## TaPb₂ScO₆ (space group Amm2), +4.5% biaxial strain in the (100) plane
PBE results
hole mass (harmonic mean over directions): 0.686 m_e
mean in-plane stress, positive in tension: 4.269 GPa

## Zn₂HgMgTe₄ (space group P4̄m2), -2.25% uniaxial strain along [100]
PBEsol results
hole mass (harmonic mean over directions): 0.154 m_e

## Sn₂ZnMgO₆ (space group R3)
mBJ results
hole mass (harmonic mean over directions): 2.574 m_e

## Na4MoWO8 (space group F-43m), +2.4% uniaxial strain along [110]
optB88-vdW results
hole mass (harmonic mean over directions): 3.721 m_e

## TiO₂ (space group P3₂21), +1.2% biaxial strain in the (11-20) plane
PBEsol results
remark: doubtful
hole mass (harmonic mean over directions): 1.676 m_e
measured: unstrained TiO2 (anatase, I41/amd): hole mass = 0.8 m_e

## HfSiO₄ (space group P4̄2₁m)
PBE results
hole mass (harmonic mean over directions): 2.224 m_e

## SnZrPb₂O₆ (space group Amm2)
PBEsol results
hole mass (harmonic mean over directions): 0.635 m_e

## ordered ZnSe₀.₅Te₀.₅ (space group Pm), -2.25% biaxial strain in the (001) plane, other dimensions held
r2SCAN results
hole mass (harmonic mean over directions): 0.262 m_e
energy relative to the unstrained cell: 12.20 meV/atom
mean in-plane stress, positive in tension: -3.455 GPa